Calculated properties

## Gd₃YO₆ in R3̄, no. 148, N replacing O (N_O) (site 2 of 2), 8.33% N
DFT-HSE06 results
remark: doubtful
theoretical widest gap near the Fermi level: 2.317 eV

## Cu₃Ge in Pm3̄m, no. 221, (311) surface, 11.0 Å film
DFT-HSE06 results
work function: 4.41 eV
experimental value: Cu3Ge (Pmmn): work function 4.47 eV (epitaxial film on sapphire, average value, Kelvin probe force microscopy)

## Rb₂Ni₃S₄ in Fmmm, no. 69
WC results
remark: doubtful: it includes the strain energy of another functional's geometry
energy of formation: -0.79 eV per atom

## Mg₂RuSn in P6₃/mmc, no. 194, neutral Mg on the Ru site (Mg_Ru), 32-atom cell, from the pure elements
PET-OMAD-S (machine-learned potential) results
defect formation energy: 0.75 eV

## TaW6 in R-3, (10-10) surface, 10.3 Å film
DFT-r2SCAN results
theoretical band gap: 0.00 eV

## TiNiAl6 in C2/m, (010) surface, 9.8 Å film
rVV10 results
remark: doubtful: it includes the strain energy of another functional's geometry
surface energy: 1.40 J/m²

## NbWMo₂C₂ in P2₁, no. 4, (001) surface, 6.1 Å film
r2SCAN+D3(BJ) results
density of states within about 0.2 eV of the Fermi level: 0.694 states/eV per atom

## Ge₃STe₂ in P1, no. 1, neutral missing Te atom (v_Te) (site 2 of 4), 48-atom cell, from the pure elements
BEEF-vdW results
remark: doubtful: it includes the strain energy of another functional's geometry
defect formation energy: 0.90 eV